Computed values

ordered Ta0.5Nb0.5C in P-6m2, hexagonal
functional: DFT (r2SCAN)
remark: doubtful: it includes the strain energy of another functional's geometry
formation energy per atom: -0.3 eV atom⁻¹

InGa2As2Sb in P3m1
functional: PET-MAD-S 1.6+D3(BJ) (machine-learned potential)
formation energy per atom: -0.3 eV atom⁻¹

TiIrO4 in Cmmm
functional: DFT (PBE)
remark: doubtful: it includes the strain energy of another functional's geometry
formation energy per atom: -1.9 eV atom⁻¹

NiPtO4 in C2/m, monoclinic
functional: DFT-LDA
remark: doubtful: it includes the strain energy of another functional's geometry
formation energy per atom: -0.9 eV atom⁻¹

Ga5AsSb4 in Cm
functional: PET-OMAD-S (machine-learned potential)
formation energy per atom: -0.2 eV atom⁻¹

barium hafnium sulfide in P3m1, trigonal
functional: PET-OMat-S (machine-learned potential)
formation energy per atom: -1.6 eV atom⁻¹

GaScY2N4 in Cm, monoclinic
functional: DFT (PBEsol)
formation energy per atom: -1.4 eV atom⁻¹

Al3Nb3N8 in Pm
functional: DFT-LDA
remark: doubtful: it includes the strain energy of another functional's geometry
formation energy per atom: -1.2 eV atom⁻¹